Computed values

r2SCAN gives LaOS (Cmce) a bandgap pressure coefficient αP of 7.8 meV/GPa, a calculated hydrostatic deformation potential of the gap (dE_g/dlnV) of -0.72 eV, a calculated direct band gap deformation potential ∂Eg,dir/∂ln V of -1.18 eV and an inverse volume compressibility of 92.5 GPa. r2SCAN predicts that Mg2TiGa (P4/mmm) has a resistivity × MFP, worst axis of 75.0 ×10⁻¹⁶ Ω m². r2SCAN predicts that BiIn5 (C2/m, #12) has a ⟨V_Bader⟩(In) of 27.1 Å³ and a ⟨V_Bader⟩(Bi) of 32.9 Å³. r2SCAN+rVV10 predicts that Ba3Bi2Mg2Sb2 (C2/m, #12) has a CIE L* of 69, an a* of 0.00, a b* value of -4 and a chroma in the CIE L*a*b* colour space of 4. r2SCAN gives Sr2Cu6P5 (I4/mmm) a stiffness coefficient c11 of 187 GPa, a stiffness coefficient c12 of 48.9 GPa, a stiffness coefficient c13 of 65.0 GPa, a stiffness coefficient c33 of 162 GPa, a stiffness coefficient c44 of 64.3 GPa and a stiffness coefficient c66 of 40.4 GPa. r2SCAN+U predicts that AgO7P2V (P2_1/c, #14) has a bulk/shear modulus ratio of 2.10, a longitudinal wave velocity of 6.09 km s⁻¹, a transverse elastic wave velocity vt of 3.28 km s⁻¹, a vm of 3.67 km s⁻¹, a θD of 477 K and a κ_min of 1.3 W/(m K). r2SCAN+rVV10 predicts that Sb3Sc2Y3 (P6_3/mcm, #193) has a ⟨V_Bader⟩(Y) of 19.4 Å³, a ⟨V_Bader⟩(Sc) of 13.7 Å³ and a ⟨V_Bader⟩(Sb) of 37.9 Å³. r2SCAN predicts that SrPtAl3 (I4mm) has a bandgap calculated with spin–orbit coupling (SOC) of 0.00 eV. r2SCAN gives La4N3O (Pm-3m, #221) a per-atom electron population of the occupied La(5d) states of 1.4, a band center ε_5d − EF of occupied La states of -2.66 eV, a per-atom electron population of the occupied La(4f) states of 0.2, a band center ε_4f − EF of occupied La states of -2.42 eV, a per-atom electron population of the occupied O(2p) states of 4.8 and a band center ε_2p − EF of occupied O states of -4.78 eV. r2SCAN predicts that PdPt12Cu3 (P4/mmm) has a cell volume per atom of 14.6 Å³ per atom. r2SCAN gives Hf3Se4 (C2/m) a K0 of 86 GPa. HSE06 gives ClKPbS (R3m, #160) a calculated bandgap energy of 3.06 eV. r2SCAN predicts that La2MnS5Sc (Cmc2_1, #36) has a stiffness coefficient c44 of 29.9 GPa, a stiffness coefficient c55 of 52.2 GPa and a stiffness coefficient c66 of 40.8 GPa. r2SCAN predicts that La2Rh2Sn (C2/c, #15) has a ħω_p (intraband, unscreened) of 2.53 eV, a smallest eigenvalue of the unscreened plasma frequency tensor of 2.36 eV, an energy of the lowest-lying plasmon of 11.81 eV, a total solar absorptance of an opaque surface of 46 %, a visible light transmittance of a 10 nm film of 24 % and a width of the energy range where the principal components of Re ε differ in sign of 0.00 eV. r2SCAN gives Al2In4Sr3 (C2/m, #12) a calculated bandgap energy of 0.00 eV. r2SCAN predicts that KLi2Cu2As2 (R-3m) has a ΔEf of -0.53 eV atom⁻¹.